Computed values

Crystal  Symmetry  Method  Average Nb Bader charge [e]  Average V Bader charge [e]  Average Ru Bader charge [e]
NbVRu  P4/nmm  r2SCAN meta-GGA  0.49  0.70  -1.19